We ran DFT (PBEsol) on the (310) face of antiperovskite Cr₃GaN (spin-paired calculation) and found that its work function is 4.5 eV. We ran r2SCANh on Mg16ZrSn15P32 [I-4] and found that its theoretical band gap with spin-orbit coupling is 2.14 eV, its density is 3.39 g/cm³ and its energy above competing phases is 25 meV/atom. When Sm₅TlGa₂ [#140] (spin-paired calculation) is calculated with DFT (r2SCAN), the volume is 28 Å³/atom. When the (0001) face of Mg₆Sn₂Ge [#164] is calculated with RPBE, the adsorption energy of H by RPBE is 0.72 eV.